{"formula": "monoclinic HfO₂", "sg": "P2₁/c, #14", "case": "Ti in an interstitial position, net spin 1 μB at charge +3 and 0 μB at charge +2", "xc": "HSE06", "remark": "the spin is unsure; such barriers missed their lab check, and real ones can be far lower", "classical electron-capture energy barrier from the crossing of the configuration-coordinate curves, initial charge +3 [eV]": 0.80, "Marcus barrier for conduction-band electron capture by the +3 charge state [eV]": 0.65}